A sheet of GeBrI (space group P3m1) (2 layers) was studied in LDA+SOC (remark: doubtful), where its ionization energy equals 5.68 eV.

The (001) face of γ-AlLiO2 (7.8 Å thin film) was studied in HSE06 hybrid DFT, where its calculated lowest direct band-gap energy E_dir equals 5.404 eV.

Within r2SCAN meta-GGA, TiCo (space group Pm-3m, No. 221) is found to have a cell volume per atom of 13.3 Å³ per atom.

The (100) face of ordered Mg0.2Hg0.6Zn0.2Te (space group Imm2, No. 44) (6.8 Å thin film) was studied in r2SCAN meta-GGA, where its ionization energy equals 5.16 eV.

Within PBE+D3(BJ), a nanosheet of ZnSnS2 (remark: doubtful) is found to have an electron affinity χ of 4.24 eV.

The (100) surface of ZrO2 (space group P42/nmc) (7.2 Å film) was studied in HSE03 (remark: doubtful: the cells may differ in a second way, such as a distortion that only some of them made, so their differences needn't come from the stated change), where its electron affinity χ equals 2.05 eV. Experimentally, ZrO2 (phase not stated) has an electron affinity of 2.5 eV.

Within DFT (PBEsol), the (100) face of AlMgB4 (space group Immm, No. 71) (9.1 Å thin film) is found to have a specific surface energy of 2.74 J m-2.

Te at the S position (8-fold site) in Cu4RbS3 (space group P4/mmm, No. 123) (substituted fraction x = 1/12) was studied in MACE-MPA-0 (machine-learned potential), where its substitutional energy equals 0.23 eV.

Within PBE0, Ti substituting for Sc in ScInAlN3 (space group P-3m1) (1 in 8) (remark: doubtful: the k-mesh, or the interpolation on it, may be too coarse) is found to have a calculated largest energy gap near the Fermi level of 2.215 eV, a net magnetic moment of the simulation cell (spin only) of 0.500 μ_B and a maximum site-projected spin moment of 0.288 μ_B.

ordered Ga0.8Al0.2P (space group Imm2, No. 44) was studied in r2SCAN meta-GGA, where its a equals 3.860 Å, its lattice constant b equals 19.30 Å, its cell parameter along the c axis equals 5.456 Å, its theoretical density equals 3.765 g/cm3, its ⟨d_NN⟩ equals 2.361 Å and its closest atom–atom distance equals 2.360 Å.

A nanosheet of MoTaTe3Se was studied in DFT (PBEsol), where its ⟨d_NN⟩ equals 2.644 Å, its thickness t measured between outermost atomic centres equals 3.779 Å, its a equals 3.435 Å, its lattice constant b equals 6.063 Å, its mean Te–neighbor distance (3 nearest neighbors) equals 2.755 Å and its mean Se–neighbor distance (3 nearest neighbors) equals 2.540 Å.

Within r2SCAN meta-GGA, a neutral native F interstitial in TiK2F6 (space group P-3m1, No. 164) (pure-element reservoirs, 27-atom supercell) (remark: doubtful: it includes the strain energy of another functional's geometry) is found to have a formation energy E_f of 1.00 eV.

N at the C position (next to 4 Si) in HfSi4C5 (space group I-4, No. 82) (substituted fraction x = 1/20) was studied in r2SCAN meta-GGA, where its a equals 7.060 Å, its cell parameter along the c axis equals 4.519 Å, its average of the 4 shortest interatomic distances from the doping site equals 1.936 Å and its change in average atomic volume equals -0.579 %.

A neutral Ta-on-Nb antisite in ordered Ta0.6Nb0.4C (space group C2/m, No. 12) (cell size N_atoms = 30) was studied in DFT (PBE), where its DOS near E_F (about ±0.4 eV) equals 0.320 states/eV per atom.

AlBN2 (space group Cm, No. 8) was studied in DFT (PBEsol), where its calculated E_gap equals 4.11 eV.

Neutral O in an interstitial position in Pd3Al2 (space group I4/mmm, No. 139) (cell size N_atoms = 25) was studied in DFT (PBEsol), where its DOS near E_F (about ±0.4 eV) equals 0.323 states/eV per atom.

The (100) surface of GeSi2C2Sn (space group I-4m2) (7.0 Å film) was studied in DFT (PBE), where its specific surface energy equals 1.17 J m-2.

The (10-10) face of β-CuCl (13.2 Å thin film) was studied in LDA+U, where its electron affinity χ equals 4.68 eV.

Within r2SCAN+D3(BJ), a nanosheet of SnSSe (space group Cm, No. 8) (2 layers thick) (remark: doubtful) is found to have an ionization energy of 6.44 eV.

Within DFT (PBE), In2Ni (space group I4/mcm, No. 140) (remark: doubtful) is found to have a DOS near E_F (about ±0.2 eV) of 0.435 states/eV per atom.

ordered Hf0.5Ti0.5Se2 (space group P-3m1, No. 164) was studied in rev-vdW-DF2, where its DOS near E_F (about ±0.4 eV) equals 0.292 states/eV per atom.

Within DFT (PBE), a neutral Ga vacancy in CuGaI4 (space group I-4) (30-atom cell, from the pure elements) (remark: doubtful: it includes the strain energy of another functional's geometry) is found to have a formation energy E_f of 3.16 eV.

The (11-20) surface of Co3Si2 (space group P-6m2) (7.5 Å film) was studied in DFT-LDA, where its net magnetization equals 0.27 μB/atom.

Se at the C position (next to 6 Ti) in RuVTiC (space group P-3m1, No. 164) (substituted fraction x = 1/8) was studied in DFT (PBEsol), where its a equals 2.929 Å, its cell parameter along the c axis equals 13.04 Å, its average of the 6 shortest interatomic distances from the doping site equals 2.296 Å and its change in average atomic volume equals 3.653 %.